With r²SCAN, we obtain for W4GeC2As [P-6m2] a density of 14.03 g/cm³, a mean distance to the nearest neighbour of 2.274 Å, a lattice constant a of 3.215 Å, a lattice constant c of 11.99 Å and a mean distance from the W site to its 3 nearest neighbours of 2.142 Å.

With r²SCAN, we obtain for Ti2Nb2IrCu intermetallic [P4/mmm] a density of 9.400 g/cm³, a mean distance to the nearest neighbour of 2.702 Å, a lattice constant a of 3.099 Å, a lattice constant c of 9.884 Å and a mean distance from the Nb site to its 12 nearest neighbours of 2.877 Å.

As measured, LuAgSe2 (orthorhombic, AgErSe2 type, P212121) has a density of 7.64 g/cm³ (X-ray density). With PBEsol, we obtain for the lutetium silver selenide LuAgSe2 [P-42_1m] a density of 8.123 g/cm³, a mean distance to the nearest neighbour of 2.689 Å, a lattice constant a of 6.548 Å, a lattice constant c of 4.203 Å and a mean distance from the Lu site to its 6 nearest neighbours of 2.807 Å.

With r²SCAN, we obtain for CuZnTe2 [P3m1] a density of 5.981 g/cm³, a mean distance to the nearest neighbour of 2.575 Å, a lattice constant a of 4.173 Å, a lattice constant c of 7.071 Å and a mean distance from the Te site to its 4 nearest neighbours of 2.589 Å.

With rVV10, we obtain for C8H21NO4Se [P-1] a density of 1.569 g/cm³, a mean distance to the nearest neighbour of 1.154 Å, a lattice constant a of 8.213 Å, a lattice constant b of 8.595 Å, a lattice constant c of 9.454 Å and a mean distance from the Se site to its 4 nearest neighbours of 1.696 Å.

Calculations on P8Se11O [P1] with r2SCAN+D3(BJ) yield a density of 3.850 g/cm³, a mean distance to the nearest neighbour of 2.190 Å, a lattice constant a of 4.439 Å, a lattice constant b of 9.852 Å, a lattice constant c of 11.18 Å and a mean distance from the O site to its 2 nearest neighbours of 1.661 Å.

Calculations on ordered Ba0.5Sr0.5PbSe2 [P2/m] with r²SCAN yield a density of 6.246 g/cm³, a mean distance to the nearest neighbour of 3.136 Å, a lattice constant a of 7.747 Å, a lattice constant b of 4.479 Å, a lattice constant c of 7.763 Å and a β of the conventional cell of 109.5 °.

With r²SCAN, we obtain for Y6CAs2S3 [C2/m] a density of 5.031 g/cm³, a mean distance to the nearest neighbour of 2.684 Å, a lattice constant a of 17.23 Å, a lattice constant b of 3.914 Å, a lattice constant c of 7.956 Å and a β of the conventional cell of 103.1 °.

With r²SCAN, we obtain for ordered ZnS0.5Se0.25Te0.25 [R3m] a density of 5.938 g/cm³, a mean distance to the nearest neighbour of 2.597 Å, a lattice constant a of 3.717 Å, a lattice constant c of 37.32 Å and a mean distance from the Zn site to its 6 nearest neighbours of 2.655 Å.

With r²SCAN, we obtain for Ta4VTi5 intermetallic [P4/mmm] a density of 9.942 g/cm³, a mean distance to the nearest neighbour of 2.784 Å, a lattice constant a of 3.202 Å, a lattice constant c of 16.52 Å and a mean distance from the Ti site to its first shell of neighbours of 2.893 Å.

With PBEsol, we obtain for Hf2Mg2C [R-3m] a density of 7.141 g/cm³, a mean distance to the nearest neighbour of 2.546 Å, a lattice constant a of 3.252 Å, a lattice constant c of 31.80 Å and a mean distance from the Mg site to its 10 nearest neighbours of 3.208 Å.

Calculations on Cu7Cd intermetallic [Fm-3m] (under uniaxial strain of +1.5% in the [001] direction) with r²SCAN yield a density of 9.168 g/cm³, a mean distance to the nearest neighbour of 2.595 Å, a shortest distance from Cd to its first shell of neighbours of 2.595 Å, a longest distance from Cd to its first shell of neighbours of 2.622 Å and a mean transverse strain of -0.597 %.

With r²SCAN, we obtain for the platinum iridium germanide Pt3IrGe4 [C2/m] a density of 13.34 g/cm³, a mean distance to the nearest neighbour of 2.496 Å, a lattice constant a of 13.30 Å, a lattice constant b of 3.712 Å, a lattice constant c of 5.676 Å and a β of the conventional cell of 108.4 °.

With r²SCAN, we obtain for Li3Mg intermetallic [I4/mmm] a density of 0.935 g/cm³, a mean distance to the nearest neighbour of 3.022 Å, a lattice constant a of 4.274 Å, a lattice constant c of 8.779 Å and a mean distance from the Li site to its 12 nearest neighbours of 3.050 Å.

Calculations on the cobalt aluminum germanide Co5Al4Ge [P4/mmm] ((100)-layered antiferromagnetic order) with PBEsol yield a density of 6.956 g/cm³ and a mean distance to the nearest neighbour of 2.436 Å.

With HSE06, we obtain for ordered AuBSTe0.5Se0.5 [C2] a density of 7.557 g/cm³, a mean distance to the nearest neighbour of 2.109 Å, a lattice constant a of 10.20 Å, a lattice constant b of 5.672 Å, a lattice constant c of 6.265 Å and a β of the conventional cell of 123.7 °.